monoclinic HfO2 (P21/c), Pd on Hf's site, charge -2, atom: Hf with 7 O at 1.95 to 2.28 Å, 4.0 Å from the defect; r²SCAN ΔSCF (remark: such values missed their lab check, which had only other elements; the frozen core may make Hf's shifts 10 to 20% too large); Hf 4f XPS chemical shift relative to the defect-free host -0.75 eV; initial-state Hf 4f binding-energy shift with respect to the pristine crystal -0.72 eV; final-state term of the Hf 4f CLS (referenced to the defect-free bulk) -0.03 eV
amorphous HfO2 on amorphous In2O3, Hf atom (bonded to 5 O at 1.90 to 2.14 Å; 5.7 Å into the amorphous HfO2 from the interface) in a stack; PBEsol ΔSCF on HSE06 geometries (remark: atoms' shifts narrowly missed their lab check; one small model of the interface; the frozen core made Hf's shifts 21% too large in test molecules); Hf 4f CLS vs. mean BE inside a-HfO<sub>2</sub> -0.23 eV; Hf 4f binding energy shift without final-state screening, measured from the average line inside the amorphous HfO<sub>2</sub> -0.28 eV; Hf 4f binding-energy shift due to final-state effects (reference: average line inside the amorphous HfO<sub>2</sub> film) 0.05 eV